DFT results

According to r²SCAN, BaZrAs2 [P63/mmc] has a volume of 27 Å³/atom.
According to r²SCAN, TiPd5Si4 [P4/mmm] has a density of 8.028 g/cm³, a mean distance to the nearest neighbour of 2.585 Å, a lattice constant a of 3.019 Å, a lattice constant c of 15.71 Å and a mean distance from the Pd site to its first shell of neighbours of 2.811 Å.